DFT results

When an N atom (bonded to H and 2 C, and to Si of the surface) of intact adsorbed HNMe2 on bare β-Si3N4(10-10) (coverage 0.76 per nm²) is calculated with HSE06 ΔSCF on r2SCAN+rVV10 geometries (remark: its lab check passed, but had no case like this; a bond of the surface opens), the core-level N 1s binding energy (from the vacuum level of the adsorbate-free surface, calibrated to one measured line) is 408.09 eV and the core-level N 1s binding-energy shift (relative to the substrate's own line) is 4.50 eV.